1. hydroxylated (101) face of α-cristobalite SiO<sub>2</sub> with 4.9 OH nm⁻² present as single silanols, band of the Si-O stretch of OH bonded to Si (mixed with the bend of OH bonded to Si; motion of the slab's own bonds; 5 modes per cell) at the reacting site before the step O-H* + Hf(MeCp)2Me(OMe) → O-Hf(MeCp)Me(OMe)* + MeCpH, 1.6 nm² per periodic cell: rev-vdW-DF2 (remark: not checked against measurements) surface-normal component of the infrared intensity per cell 320 km/mol